| crystal | symmetry | system | functional | remark | result |
|---|---|---|---|---|---|
| GdMoO4Cl | C2/m | - | r2SCAN | - | rms displacement along one axis at 298 K (Gd) 0.086 Å; rms displacement along one axis at 298 K (Mo) 0.086 Å; rms displacement along one axis at 298 K (O) 0.125 Å; rms displacement along one axis at 298 K (Cl) 0.141 Å |
| hexagonal YSi2(10-10)/Bi4Si3O12(110) interface | - | - | r²SCAN+rVV10 with HSE06 band edges | this method failed a lab check: a barrier's change between two metals on one substrate | electron barrier 1.80 eV |
| BaZrO3 | I4/mcm | interstitial Ba, in the growth that favours it most | r²SCAN with HSE06 band edges | - | formation energy with Fermi level at valence band top (charge +2) -0.60 eV |
| tetragonal SrCuAuSn2 | I-4m2, #119 | - | r2SCAN | - | field gradient Vzz (Au) -2.73 ×10²¹ V/m²; field gradient's asymmetry (Au) 0.00; quadrupole coupling size (Au) 36.1 MHz; highest NQR line (Au) 18.1 MHz |
| hexagonal HfTi2 | P6/mmm, #191 | - | r2SCAN | The state that began with all its spins parallel has lost its moments, and lies 15 meV per spin above this order in r2SCAN, which is far less than parallel spins do in the model. So its spins don't follow the model, and none of these values can be relied on | Curie Weiss temperature -178 K; fastest magnon speed 130 km/s |
| monoclinic TlVO2(SO4)·3H2O | P21, #4 | - | r2SCAN | - | rms displacement at 298 K (O, a) 0.125 Å; rms displacement at 298 K (O, b) 0.139 Å; rms displacement at 298 K (O, c) 0.140 Å |
| orthorhombic Cr2Se2IBr | Pmm2, #25 | - | r²SCAN+rVV10 shifted to the HSE06 gap | - | direct absorption at 589 nm 11 per μm |
| LiAlO2(100) covered by Fe(110) | - | - | r²SCAN+rVV10 | - | spacing 1.80 Å |